HSE06 on r2SCAN geometries run on InGaZnO₄ in the amorphous state, Ga atom (bonded to 4 O; 3.96 Å from the defect) at an O vacancy holding one H (charge -1; as H on metal; the missing O was bonded to 1 In and 3 Zn; nearest metals Zn at 1.7 Å, Zn at 1.9 Å, Zn at 2.6 Å, In at 3.1 Å and Ga at 3.3 Å) (remark: such values missed their lab check; a learned potential made the glass; metals trap two of the electrons, and in HSE06 such forms are almost never as stable as charge +1) finished: ⁷¹Ga NMR quadrupolar coupling parameter C_Q = -20.7 MHz